Calculated properties

LAK run on Ru2AuAl3 (Cmmm) finished: calculated band gap = 0.00 eV
r²SCAN+SOC run on Zn4Be2Se2Te3S (Cm) (remark: doubtful: it includes the strain energy of another functional's geometry) finished: E_mix (ref. BeZn2SeTe2 and BeZn2SeS2, both P3m1) = 6.074 meV atom⁻¹
r2SCAN run on Zn2PbRb2S4 (C2/m) finished: formation energy from the elements = -1.07 eV atom⁻¹
r²SCAN+SOC run on ZnAuNiY (R3m), +1.5% biaxial strain parallel to (0001) finished: DOS near E_F (about ±0.2 eV) = 0.536 states/eV per atom, mean Fermi velocity ⟨v_F⟩ = 5.388 10⁵ m/s, total energy per atom referenced to zero strain = 4.056 meV atom⁻¹, mean biaxial stress (tension positive) = 2.342 GPa
r2SCAN run on Hf2N2Se (P-3m1) finished: formation energy from the elements = -1.88 eV atom⁻¹
r²SCAN+SOC run on Ga5InSb6 (P3m1) finished: volume per atom = 29.9 Å^3/atom
PBEsol run on BiMgBaF (P4/nmm), -2% biaxial strain parallel to (001) (remark: doubtful) finished: one-third of the trace of the high-frequency dielectric tensor = 8.241, orientationally averaged refractive index in the long-wavelength limit = 2.871
RS-DDH run on In3GaP2As2 (Amm2), +2.25% shear strain between [100] and [010] finished: calculated lowest direct band-gap energy E_dir = 0.584 eV